| compound | space group | case | theory | result |
|---|---|---|---|---|
| Nb2V | I4/mmm | using the VW2 cell parameters | r²SCAN | density of electronic states g(E) within roughly 0.2 eV on either side of the Fermi level 1.358 states/eV per atom; average vF 4.522 10⁵ m/s; intraband plasma frequency ωp (isotropic average) 8.137 eV; Drude plasma frequency for light polarized in the basal plane 8.422 eV; product of resistivity and electron mean free path, averaged over directions 4.148 10⁻¹⁶ Ω m²; (ρλ)_ab 3.816 10⁻¹⁶ Ω m² |
| BaSrZnGe | Amm2 | on the lattice of BaSrSnGe | MS-B86bl | density of electronic states g(E) within roughly 0.2 eV on either side of the Fermi level 0.733 states/eV per atom; average vF 2.272 10⁵ m/s |